Computed values

formula	space group	case	method	remark	density of states within about 0.2 eV of the Fermi level [states/eV per atom]
V3PdCu (110)	I4mm, #107	6.4 Å thick film	r²SCAN+SOC	-	0.999
Mg3Y3CuSi2	P-62m	(10-10) surface, 18.5 Å film	optB88-vdW	-	0.411
BaAl2Sn2 (100)	P4/nmm, #129	5.1 Å thick film	r2SCAN	doubtful	0.395
Ti4MoIr5	P4/mmm	(101) surface, 8.5 Å film	HISS	-	0.399